DFT results

| compound | symmetry | system | functional | remark | result | experimental value |
|---|---|---|---|---|---|---|
| tetragonal GeSi$_5$ | I-4m2 | - | DFT (PBEsol) | - | frequency of the lowest Γ-point optical mode (negative values denote imaginary frequencies) 107.4 cm-1; average lattice thermal conductivity at 300 K 55.49 W/mK; phonon thermal conductivity perpendicular to the c-axis at 300 K 60.69 W/mK; directionally averaged lattice thermal conductivity at 300 K without isotope scattering 60.59 W/mK | - |
| rhombohedral AuSr$_2$P | R-3m | - | DFT (PBEsol) | - | E$_{form}$ -0.83 eV per atom | - |
| monoclinic SnMgO$_3$ | P2$_1$/m | - | r2SCAN+rVV10 | - | volume 13.5 Å³ per atom | - |
| Ba2Sr2InGa3Al4 | I4mm | - | hybrid DFT (HSE06) | - | volume 27.6 Å³ per atom | - |
| beta-Ga$_2$O$_3$ | - | +1.2% biaxial strain in the (100) plane | GFN1-xTB (tight binding) | - | strain-induced change in total energy 1.216 meV per atom; avg. in-plane stress (+ = tension) 1.426 GPa | - |
| BaCaSn₃O₈ | Cm, monoclinic | - | DFT (PBEsol) | - | incompressibility 104 GPa | - |
| tetragonal AuCs$_3$Cl$_2$ | I4/mmm | - | r2SCAN+rVV10 | - | calculated smallest valence-to-conduction band gap at the same k-point 2.843 eV | - |
| tetragonal Ba$_2$N | P4/nmm | on the lattice of Ba2O | optPBE-vdW | without LO-TO splitting | highest phonon wavenumber at q = 0 (without LO–TO splitting) 486 cm-1 | - |
| wurtzite CdSe | P6$_3$mc | +0.5% biaxial strain in the (10-10) plane | DFT (r2SCAN) | - | calculated smallest valence-to-conduction band gap at the same k-point 1.065 eV | unstrained CdSe (α, P63mc): band gap 1.74 eV (298 K) |
| tetragonal Pd$_2$VTaSi$_4$ | P4/mmm | - | PET-MAD-S 1.6 (machine-learned potential) | - | E$_{form}$ -0.31 eV per atom | - |
| V6PtIn | Pm-3 | - | MACE-MPA-0 (machine-learned potential) | without LO-TO splitting | highest phonon wavenumber at q = 0 (without LO–TO splitting) 220 cm-1 | - |
| hexagonal GaV$_4$ZnC$_2$ | P-6m2 | - | hybrid DFT (HSE06) | - | density of states N(E) averaged over approximately E$_F$ ± 0.2 eV 0.339 states/eV per atom | - |